Calculated properties

formula  space group  functional  resistivity times mean free path, ρλ (along c) [10⁻¹⁶ Ω m²]
PtNiCu2  R-3m  DFT-PBEsol  13.94
D022 niobium trialuminide  -  DFT-PBE  59.30